First-principles data

When a 5-layer stack of WS2 in AbA BcB CbC BaB AcA stacking (stacking sequence read from the bottom up, capital letters denote anions) is calculated with DFT-LDA (remark: not checked against measurements; the LDA lacks long-range dispersion), the interlayer binding energy E$_{b}$ per interface is 12.24 meV Å⁻². We ran r2SCAN+rVV10 on the AbA/CaC/AcA/CaC polytype of 4-layer WSe$_{2}$ (stacking sequence read from the bottom up, capital letters denote anions) (remark: not checked against measurements) and found that its interlayer binding energy E$_{b}$ per interface is 22.25 meV Å⁻², its electrostatic potential step Δφ across the slab (vacuum above minus below) is 48.8 mV and its out-of-plane 2D polarization (positive upward) is 0.432 pC/m. We ran DFT-LDA on the AbBcA BaCcB → AbBcA CbAaC sliding pathway of bilayer α-In$_{2}$Se$_{3}$ with its four-coordinate sides on the outside (under -4% biaxial strain, stacking listed bottom to top, anions in uppercase) (remark: not checked against measurements; a layer's own planes slip at some shifts, so it may keep its form only by symmetry; the LDA lacks long-range dispersion) and found that its interlayer adhesion energy is 10.85 meV Å⁻². When a 5-layer stack of BN in Ab Ca Ab Ca Ab stacking (sites lettered from the bottom, anions in capitals) is calculated with r2SCAN+rVV10 (remark: not checked against measurements), the interlayer binding energy E$_{b}$ per interface is 21.55 meV Å⁻². We ran DFT-LDA on a bilayer of MoSSe (S-Mo-Se from the bottom) on WSe2 sliding from AbA BaB to AbA CbC stacking (site letters run upward, cations lowercase and anions uppercase, layers constrained to equal in-plane lattice constants) (remark: not checked against measurements; the LDA lacks long-range dispersion) and found that its interlayer adhesion energy in AbA BaB stacking is 13.61 meV Å⁻². We ran r2SCAN+rVV10 on a 5-layer stack of MoS2 in AbA BcB CaC BcB CbC stacking (stacking sequence read from the bottom up, capital letters denote anions) (remark: not checked against measurements) and found that its interlayer binding energy E$_{b}$ per interface is 22.19 meV Å⁻², its electrostatic potential step Δφ across the slab (vacuum above minus below) is -55.6 mV and its out-of-plane 2D polarization (positive upward) is -0.492 pC/m. We ran DFT-LDA on a 4-layer stack of MoSe2 in AbA CaC AbA BaB stacking (sites lettered from the bottom, anions in capitals) (remark: not checked against measurements; the LDA lacks long-range dispersion) and found that its interlayer binding energy E$_{b}$ per interface is 13.12 meV Å⁻². We ran DFT-LDA on a 4-layer stack of InSe in AbbA CaaC AbbA BaaB stacking (stacking sequence read from the bottom up, capital letters denote anions) (remark: not checked against measurements; the LDA lacks long-range dispersion) and found that its interlayer binding energy E$_{b}$ per interface is 10.07 meV Å⁻².